DFT results

C on Si's site near the interface of nitrided SiO2 on the polar faces of 4H-SiC, C-face 4H-SiC(000-1) with nitrided SiO2, site bonded to 4 O in the amorphous SiO2, 5.6 Å from interface 2 by HSE06 hybrid DFT (remark: one site in one model) => M_tot (spin) for charge state 0 0.00 μB, d(C–O), shortest bond of the C atom, q = 0 1.384 angstrom, Q(C) from IAO analysis, charge state 0 0.81 e